r2SCAN+U predicts that Br6K2LiU (space group Fm-3m) has a net magnetic moment μ of 0.30 Bohr magnetons per atom.
r2SCAN+U shifted to the HSE06 gap gives Ac3MnGa2O9 (space group C2/m) a refractive index n (λ → ∞) of 2.10, an ε∞ of 4.43, an index of refraction at 589 nm of 2.18, a Δn(λ → ∞) of 0.069, a birefringence at a wavelength of 589 nm of 0.128 and a direct-transition absorption onset at α = 1 × 10⁴ cm⁻¹ of 2.60 eV.
r2SCAN+rVV10 gives C3H4AgN3 (space group Pna2_1) a shear elastic modulus of 9.8 GPa, a tensile modulus of 26.7 GPa, a Poisson coefficient of 0.36, a crystallographic density Dx of 2.94 g/cc, a bulk modulus of elasticity of 24.1 GPa and a universal elastic anisotropy (AU) of 2.5.
r2SCAN+U predicts that SrCa3V4O12 (space group Pm) has a conduction-band density-of-states effective mass of 1.3 m_0, an effective density of states for electrons at T = 300 K of 3.9e+19 cm^-3, an energy distance to the next-lowest conduction band with the same spin orientation of 0.62 eV, an effective mass of holes of 5.1 m_0, a valence-band density-of-states effective mass of 12 m_0 and a Nv at 300 K of 1e+21 cm^-3.
DFT-r2SCAN gives ClCuO2Pb (space group Cmcm) a conduction-band density-of-states effective mass of 11 m_0, an effective density of states for electrons at T = 300 K of 8.7e+20 cm^-3, an E_CB2 − E_CB1 of 0.00 eV, an effective mass of holes of 1.3 m_0, a valence-band density-of-states effective mass of 3.6 m_0 and a Nv at 300 K of 1.7e+20 cm^-3.
r2SCAN+rVV10 shifted to the HSE06 gap predicts that Li2Rb2Se4Ti (space group P4_2/mcm) has a calculated absorption onset relative to the band gap of 0.46 eV, a direct-transition absorption onset at α = 10 × 10⁴ cm⁻¹ of 3.32 eV, an α at 589 nm (direct transitions only) of 0.00 per μm and an ideal solar conversion efficiency of a 0.5 micron thick PV cell without phonon-assisted absorption of 3.3 %.
DFT-r2SCAN predicts that O8SiZr3 (space group I-42m) has an elastic constant C11 of 366 GPa, an elastic constant C12 of 230 GPa, an elastic constant C13 of 131 GPa, an elastic constant C33 of 352 GPa, an elastic constant C44 of 7.1 GPa and an elastic constant C66 of 109 GPa.
DFT-r2SCAN predicts that HPbRh3 (space group Pm-3m) has a volume of 13.1 Å³ per atom.